Cu2CoF6 (copper cobalt fluoride) (C2/m, No. 12) was studied in r2SCAN+U, where its cell volume per atom equals 12.0 Å³/atom.